Simulation summary

Calculations on ordered GaP0.25As0.5Sb0.25 in Pmm2, No. 25 with r²SCAN yield a frequency of the lowest Γ-point optical mode (negative values denote imaginary frequencies) of 62.93 1/cm.
Calculations on ordered Cd0.2Hg0.4Zn0.4Te in Imm2, No. 44 (uniaxial strain ε = +2.25% along [100]) with GGA-PBEsol yield a frequency of the lowest Γ-point optical mode (negative values denote imaginary frequencies) of 19.01 1/cm.